Simulation summary

Formula	Symmetry	Functional	Remark	Result
C7 Si6 Ta1	R3m, no. 160	PET-OMAD-S (machine-learned potential)	-	shear modulus (Hill average) 106.8 GPa; Young's modulus (Hill average) 273.7 GPa; elastic constant C11 427.1 GPa; elastic constant C12 99.07 GPa; elastic constant C13 90.34 GPa; elastic constant C33 470.8 GPa
At2 Br1	C2, no. 5	rVV10	-	shear modulus (Hill average) 5.24 GPa; Young's modulus (Hill average) 14.07 GPa; Poisson's ratio (Hill average) 0.343
RbKAg2Cl6	P-1	SevenNet-l3i5 (machine-learned potential)	doubtful: it relaxed to a cell whose proportions differ from the given one's by over 8%	shear modulus (Hill average) 6.16 GPa; Young's modulus (Hill average) 15.58 GPa; highest zone-centre vibration of the computed cell 286.4 cm⁻¹; energy of mixing from KAgCl3 and RbAgCl3 in the C2/c structure -0.101 meV/atom; Poisson's ratio (Hill average) 0.264; longitudinal speed of sound in a polycrystal 2.648 km/s
Al2 Ni4 Sc1 Zr1	P-6m2, no. 187	PET-OMat-S (machine-learned potential)	-	shear modulus (Hill average) 56.65 GPa; Young's modulus (Hill average) 148.7 GPa; elastic constant C11 220.1 GPa; elastic constant C12 103.4 GPa; elastic constant C13 85.74 GPa; elastic constant C33 203.9 GPa